Simulation summary

Task: estimate the r2SCAN result for Bi substituting for Ge (site 1 of 3) in Ca2Zn3GaGe4 (C222) (1 in 12).
Answer: density of states within about 0.4 eV of the Fermi energy 0.199 states/eV per atom

Task: estimate the rev-vdW-DF2 result for Va_Rh⁰ in CaRh4P3 (P4/mmm) (cell size N_atoms = 32).
Answer: density of states within about 0.4 eV of the Fermi energy 0.403 states/eV per atom

Task: estimate the r2SCAN result for Cu_Ni⁰ in YNiCuSi2 (I-4m2) (cell size N_atoms = 25).
Answer: density of states within about 0.4 eV of the Fermi energy 0.344 states/eV per atom

Q: What does vdW-DF-cx give for Rh substituting for Ir in SrCa2LaIr (P2/m) (1 in 6)?
A: The density of states within about 0.4 eV of the Fermi energy is 0.703 states/eV per atom.

Task: estimate the r2SCAN+rVV10 result for CoTeI (Pmmn).
Answer: density of states within about 0.4 eV of the Fermi energy 0.381 states/eV per atom

Q: What does r2SCAN give for TaW (P-1)?
A: The density of states within about 0.4 eV of the Fermi energy is 0.686 states/eV per atom.

Task: estimate the HSE06 result for NbW4CrN6 (P-6m2) (remark: not the ground state).
Answer: density of states within about 0.4 eV of the Fermi energy 0.347 states/eV per atom, spin polarization P close to the Fermi level 2.44 % and maximum site-projected spin moment 3.361 Bohr magnetons

Q: What does PBEsol give for Ca2Nb3O8 (C2/m) (remark: doubtful: a missing or small moment may come from starting with too little spin, or none)?
A: The density of states within about 0.4 eV of the Fermi energy is 0.290 states/eV per atom.

Q: What does PBEsol give for Pt9CuIn2 (P4/mmm)?
A: The density of states within about 0.4 eV of the Fermi energy is 0.818 states/eV per atom.

Task: estimate the HSE06 result for O_i⁰ in Pd5Ag (P4/mmm) (cell size N_atoms = 54).
Answer: density of states within about 0.4 eV of the Fermi energy 0.929 states/eV per atom

Task: estimate the r2SCAN result for Rh substituting for Co in HfCo4Ag (F-43m) (1 in 16).
Answer: density of states within about 0.4 eV of the Fermi energy 0.879 states/eV per atom, spin polarization P close to the Fermi level -55.65 % and maximum site-projected spin moment 1.773 Bohr magnetons

Task: estimate the r2SCAN result for H_i⁰ in NiGe2 (nickel digermanide) (Fm-3m) (cell size N_atoms = 24).
Answer: density of states within about 0.4 eV of the Fermi energy 0.352 states/eV per atom